We ran ωB97M-V//ωB97X-D3(BJ) on the prereaction complex for the insertion SiH3N(CH3)2(g) + GeH2(g) → CH3N(CH3)SiH2GeH3(g) (singlet state) (remark: not checked against measurements) and found that its enthalpy relative to the separated reactants at 298 K is -103.4 kJ mol⁻¹.
We ran RPBE//r2SCAN+rVV10 on the reaction Fe* + 2 HCl(g) + 2 NH3(g) → FeCl2(NH3)2(g) + H2(g) at the added Fe atom (originally bonded to 4 Fe) on Fe(110) slab with an adatom (cell area 1.44 nm²) (remark: not checked against measurements) and found that its net reaction energy per atom removed is -1.69 eV.
We ran HISS on a substitutional Ti dopant (TiC) in diamond (C) (μ_tot(q = +1) = 1 μB, μ_tot(q = 0) = 0 μB) (remark: this method missed its lab check) and found that its charge-state transition level (+1/0) referenced to the VBM is 0.30 eV and its charge-state transition level (+1/0) under the CBM is 5.72 eV.
When the band of the antisymmetric deformation of CH3 bonded to C (mixed with the scissor of CH2 bonded to C and N; 3 modes per cell) at the reacting site after the step (O)2Hf(NEtMe)2* + H2O → (O)2Hf(NEtMe)(OH)* + HNEtMe (earlier: Hf(NEtMe)4 binds at O-H and loses NEtMe as HNEtMe, then the grafted group loses NEtMe as HNEtMe to another O-H) on a-SiO2 surface at a coverage of 4.1 OH/nm² (simulation cell of 1.5 nm²) is calculated with r2SCAN+rVV10 (remark: such values missed their lab check in r2SCAN+rVV10; one small patch, and a learned potential made the glass; the product may have lower forms), the intensity-weighted mean harmonic frequency is 1483 cm-1 and the harmonic freq. (deuterated, H → D) is 1066 cm-1.
We ran rev-vdW-DF2 on the reaction Mo((CH3)3CN)2(N(CH3)2)2* → Mo(CH3C(CH2)(CH3)N)((CH3)3CN)(N(CH3)2)2* + H* on Si-terminated tetragonal MoSi2(112) precovered with 15.7 Si per nm² (A = 1.65 nm²) (remark: the surface itself rearranges; the layer rearranges into a lower form than its reference; the search may have missed a lower arrangement of the layer; the layer is metastable) and found that its transition-state C–H bond length for the bond being broken is 1.69 Å, its magnitude of the imaginary frequency at the transition state in the rigid-slab approximation is 1022 cm-1, its net atomic Bader charges summed over the adsorbate in the transition state is -1.27 e and its E_ZPE(TS) − E_ZPE(IS) is -0.22 eV.
We ran r2SCAN+rVV10 on the etch step F2(g) → F (on a further Si) + F (on the site's neighbour Si and the site's own Si), with the surface's Si-Si (the named bond) parted (the first reaction of F2 near the Si-Si back bond of (*Si)2(*SiF)SiF; biaxially strained by -2%) on F-terminated Si(100)-(2×1) (one F per dimer atom) (in-plane cell area of 1.14 nm²) (remark: so low a frequency is only rough) and found that its lower limit of the transition-state imaginary vibrational frequency is 64 cm-1.
We ran PBE0-D3(BJ)//ωB97X-D3(BJ) on the gas-phase dissociative electron attachment e⁻ + Ru(NH2)(hfac)(CO)2 → Ru(hfac)(CO)2⁻ + NH2 (hfac: hexafluoroacetylacetonato) (remark: not checked against measurements) and found that its thermochemical reaction threshold ΔE(0 K) is -0.43 eV.
When interstitial As in zinc-blende ZnS (F-43m) is calculated with G₀W₀@r2SCAN + r2SCAN relaxation energies (remark: a lower state may be missing; may be too deep; a charge may not be stable; the host's gap may be too narrow; not converged with the cell's size; not checked against measurements), the charge-state transition level (+2/+1) referenced to the VBM is 0.89 eV.
When adsorbed NF3 on hydroxylated bixbyite-type In2O3(111), 3.4 bridging OH/nm² (intact molecule, surface coverage 0.56 nm^-2) is calculated with ωB97M-V//r2SCAN+rVV10 (remark: not checked against measurements; at best metastable, as a reacted form is lower in r2SCAN+rVV10), the adsorption energy (negative if bound) is -0.38 eV.
When Hg substituting for Al (HgAl) in alpha-Al2O3 (μ_tot(q = -2) = 1 μB, μ_tot(q = -3) = 0 μB) is calculated with r2SCAN meta-GGA, the mass-weighted atomic displacement between the relaxed -2 and -3 charge states is 2.38 amu^½ Å and the largest atom displacement on changing charge state, -2/-3 is 0.14 Å.
We ran r2SCAN on HSE06 geometries on Cd substituting for Ga (CdGa) in wurtzite GaN (charge 0, spin 1/2, about Cs symmetry, nucleus: Cd with 4 N at 2.14 to 2.26 Å, part of the defect, 2.26 Å from the atom with the most spin) (remark: the isotropic part lacks core polarization) and found that its isotropic part of the hyperfine interaction with cadmium-111 is 253 MHz and its b(¹¹¹Cd) [A∥ = a + 2b] is -32.4 MHz.
When an ordered monolayer of the phosphonic acid C11H23O3P (R-PO(OH)2 → RPO3H* + ½ H2, R = undec-10-enyl) on clean (110) facet of RuAl (packing density 3.99 molecules/nm², 1 per supercell) is calculated with r2SCAN+rVV10 on rev-vdW-DF2 geometries (remark: this kind of calculation missed its lab check; r2SCAN+rVV10's magnetism here may be an artefact; such changes were mostly too negative), the work function shift relative to the uncoated surface is -0.82 eV.